Calculated properties

Task: estimate the DFT (r2SCAN) result for the (100) surface plane of Nb6NiCu [I4/mmm] (slab thickness = 9.3 Å).
Answer: mean distance to the closest neighbouring atom 2.660 angstrom, vertical distance between the film's topmost and bottommost nuclei 7.069 angstrom and min. internuclear distance 2.514 angstrom

Q: What does DFT (r2SCAN) give for a Bi-for-Pt substitution (site 3 of 3) in tetragonal Pt3Al [P4/mbm] (substituted fraction x = 1/24)?
A: The density of states N(E) averaged over approximately EF ± 0.4 eV is 0.409 states/eV per atom.

Task: estimate the vdW-DF3-opt2 result for the (001) surface of La5RuTe4 [I4/m] (12.8 Å film).
Answer: theoretical energy gap 0.00 eV

Task: estimate the DFT (PBEsol) result for an In-for-Cu substitution in åkermanite-type Sr2CuSi2O7 (substituted fraction x = 1/4).
Answer: total spin moment per cell 2 μ_B and maximum atom-resolved spin moment 0.517 μ_B

Task: estimate the vdW-DF3-opt1 result for the (11-20) surface plane of Mo4GaGeC2 [P-6m2] (slab thickness = 7.7 Å) (remark: doubtful: it includes the strain energy of another functional's geometry).
Answer: E_surf 2.42 J/m^2

Task: estimate the hybrid DFT (HSE06) result for Ba4SbI5 [C2/m].
Answer: theoretical smallest valence-to-conduction band gap at the same k-point 2.086 eV

Q: What does BEEF-vdW give for Sc substituting for Ti in TiTaWAl [F-43m] (1 in 8)?
A: The density of states N(E) averaged over approximately EF ± 0.4 eV is 0.566 states/eV per atom.

Task: estimate the DFT (PBEsol) result for a Pt-for-Ru substitution in Sc4RuAg [P4/mmm] (substituted fraction x = 1/4).
Answer: density of states N(E) averaged over approximately EF ± 0.4 eV 1.298 states/eV per atom

Q: What does DFT (r2SCAN) give for the (11-20) surface plane of In2CuAu3Sn3 [P3m1] (slab thickness = 9.2 Å)?
A: The mean distance to the closest neighbouring atom is 2.740 angstrom, the vertical distance between the film's topmost and bottommost nuclei is 7.316 angstrom and the min. internuclear distance is 2.655 angstrom.

Q: What does TASK give for a sheet of TcCl3 [C2/m] (3 layers)?
A: The electron work function is 5.48 eV.

Q: What does DFT (r2SCAN) give for anticotunnite magnesium silicide?
A: The density of states N(E) averaged over approximately EF ± 0.4 eV is 0.161 states/eV per atom.

Task: estimate the optB86b-vdW result for an In-for-Ge substitution in Fe5Ge3 [P63/mcm] (substituted fraction x = 1/12).
Answer: density of states N(E) averaged over approximately EF ± 0.4 eV 0.786 states/eV per atom, degree of spin polarisation around EF -45.42 % and maximum atom-resolved spin moment 2.606 μ_B